According to r²SCAN, Mg2CdSe3 [Cc] has an atomic volume of 27.1 Å3/atom.
At the r²SCAN level, EuTl3 [P63/mmc] shows a net magnetization of 0.00 Bohr magnetons per atom.
At the r²SCAN level, Pd2AuCd8 [Immm] shows a theoretical density of 10.20 g/cm^3, an energy relative to competing phases of 16 meV/atom, a cohesive energy of 2.07 eV per atom and a density of states at the Fermi energy of 0.26 per eV per atom.
At the the RPA on formation and cohesion (on r²SCAN's orbitals) level, CaCoC2 [Amm2] shows a RPA cohesive energy of 5.07 eV per atom.
At the r²SCAN level, Na2O [Fm-3m] (no spin) shows a theoretical density of 2.48 g/cm^3 and a cohesive energy of 3.02 eV per atom. As measured, Na2O (Fm-3m) has a density of 2.39 g/cm³ (298 K) and a cohesive energy of 210 kcal/mol (298 K).
At the r²SCAN level, La3BeSi3 [Imm2] (remark: the magnetic order is undecided) shows a largest atomic magnetic moment of 0.22 Bohr magnetons, a magnetization of 0.00 T, an abs(P(EF)) of 0.00 % and an energy advantage of parallel spin alignment over the best alternative arrangement of -4 meV per magnetic atom.
At the r²SCAN level, Ba3MoO6 [P21/c] shows an elastic shear modulus of 31 GPa and a modulus of elasticity in tension of 84 GPa.
According to HSE06+D3, Cd2TeS [P-4m2] has a HSE06 bulk modulus of 55 GPa, a shear modulus calculated with the HSE06 hybrid functional of 15 GPa, a HSE06 Young's modulus of 40 GPa, an average sound speed v_avg of 1.835 km/s and a lowest shear modulus over all planes and directions of 8.5 GPa.
According to r²SCAN, Fe5Ga2Si [C2/m] has an E_form of -0.06 eV per atom.
According to evGW0 from r²SCAN, Ba2O(SeO4) [C2/m] has an Eg^dir (evGW₀) of 5.00 eV.
At the HSE level, SrCoRuO5 [P21/c] shows a largest atomic magnetic moment of 1.73 Bohr magnetons and a magnetization of 0.00 T.
According to r²SCAN, La2Rh5B4 [Fmmm] has a B0 of 186 GPa.
At the the RPA on the spins' coupling (on r²SCAN+U's orbitals) level, NiS3O9 [Cc] (remark: too small to rank the orders) shows an energy of antiparallel relative to parallel spins in the random phase approximation of -1 meV per magnetic atom.
At the r²SCAN+rVV10 level, the (11-20) surface of LiSnS2 [R-3m] shows a vacuum work function of 4.56 eV.
According to r²SCAN, ScS [P63/mmc] has a theoretical density of 3.55 g/cm^3, an energy relative to competing phases of 60 meV/atom, a cohesive energy of 5.55 eV per atom and a density of states at the Fermi energy of 0.54 per eV per atom. As measured, ScS (NaCl type, Fm-3m) has a density of 3.66 g/cm³ (298 K).
At the HSE level, Ca3SbP [Pm-3m] shows a calculated band-gap energy of 1.23 eV.
According to r²SCAN, Na4MgSi2Se6 [C2] has an elastic shear modulus of 21 GPa and a modulus of elasticity in tension of 51 GPa.
At the r²SCAN level, Fe3Au [P4/mmm] shows a theoretical density of 11.25 g/cm^3, an energy relative to competing phases of 71 meV/atom, a cohesive energy of 4.28 eV per atom and a density of states at the Fermi energy of 0.70 per eV per atom.
At the r²SCAN level, MgCu4Sn-type LaMgNi4(110) surface shows a surface energy γ of 1.45 J m⁻².
At the r²SCAN+U level, Co2Te3O8 [C2/c] shows an atomic volume of 14.7 Å3/atom.
According to r²SCAN+U, V6O13 [C2/m] (remark: the magnetic order is undecided) has a largest atomic magnetic moment of 0.80 Bohr magnetons, a magnetization of 0.21 T, an abs(P(EF)) of 100 % and an energy advantage of parallel spin alignment over the best alternative arrangement of 0.9 meV per magnetic atom.
According to PBEsol+DMFT at 600 K with a fixed double counting, W3Mn3B4 [Amm2] has a magnetic-ion contribution to the states at the poorer edge of the DMFT gap (0 if there is no gap or a wide band sets it) of 0.00 % and a DMFT average long-lived local moment per Mn atom of 1.59 Bohr magnetons.
At the r²SCAN level, SrLaZnRuO6 [P21] shows a largest altermagnetic band splitting of 0.09 eV, an average altermagnetic spin splitting of 0.016 eV and an energy gain of the most stable altermagnetic configuration over the lowest non-altermagnetic one of -0.1 meV per magnetic atom.
At the the RPA on a reaction (on r²SCAN's orbitals) level, Li3RhH4 [Cmcm] shows a RPA mean reaction energy for full H2 release of 1.52 eV per molecule.